{"formula": "amorphous InGaZnO4", "case": "O atom (bonded to 1 In, 2 Ga and 1 Zn; 2.70 Å from the defect) at an O vacancy holding two H (charge 0; as two H on metals; the missing O was bonded to 1 In, 1 Ga and 1 Zn; nearest metals Ga at 1.9 Å, Zn at 2.3 Å, In at 2.5 Å, Ga at 2.8 Å and Ga at 3.1 Å)", "xc": "HSE06 on r2SCAN geometries", "remark": "such values missed their lab check; a learned potential made the glass; includes a lasting rearrangement of the glass", "oxygen-17 quadrupolar coupling C_Q [MHz]": 3.19}
{"formula": "amorphous InGaZnO_x (In/Ga/Zn molar ratio 4/2/3)", "case": "O atom (bonded to 3 In and 1 Ga; 3.47 Å from the defect) at an O vacancy (charge +2; the missing O was bonded to 2 In and 2 Zn; nearest metals Zn at 2.3 Å, In at 2.5 Å, Zn at 2.6 Å, In at 3.1 Å and In at 3.3 Å)", "xc": "HSE06 on r2SCAN geometries", "remark": "such values missed their lab check; a learned potential made the glass", "oxygen-17 quadrupolar coupling C_Q [MHz]": -3.32}
{"formula": "amorphous In-Ga oxide (In:Ga = 3:1)", "case": "O atom (bonded to 4 In; 2.52 Å from the defect) at an O vacancy holding one H (charge -1; as H on metal; the missing O was bonded to 4 In; nearest metals Ga at 1.6 Å, In at 2.2 Å, In at 2.3 Å, In at 2.6 Å and In at 3.7 Å)", "xc": "HSE06 on r2SCAN geometries", "remark": "such values missed their lab check; a learned potential made the glass; it may ionize in a larger cell; metals trap two of the electrons, and in HSE06 such forms are almost never as stable as charge +1", "oxygen-17 quadrupolar coupling C_Q [MHz]": 3.09}
{"formula": "amorphous InGaZnO_x (In/Ga/Zn molar ratio 1/1/2)", "case": "O atom (bonded to 1 Ga and 3 Zn; 2.60 Å from the defect) at interstitial H (charge -1; as H on metal; nearest metals Ga at 1.6 Å, Zn at 1.9 Å, Zn at 2.3 Å, In at 3.0 Å and Zn at 3.2 Å)", "xc": "LAK on r2SCAN geometries", "remark": "such values missed their lab check; a learned potential made the glass; usually not the lowest form at this charge; includes a lasting rearrangement of the glass", "oxygen-17 quadrupolar coupling C_Q [MHz]": -1.42}